Crystal & System & Functional & Result \\
\hline
gaseous Sn(SiH3)3 & name: tris(silyl)tin & ωB97X-D3(BJ) & Sn-Si distance (center to ligand) 2.528 Å; Si-Sn-Si angle 113 degrees \\
gaseous Sn(SiCl3)Cl3 & name: trichloro(trichlorosilyl)tin & ωB97X-D3(BJ) & Sn-Si distance 2.525 Å; Sn-Cl distance (center to ligand) 2.295 Å; Cl-Sn-Cl angle 107 degrees; Cl-Sn-Si angle 112 degrees \\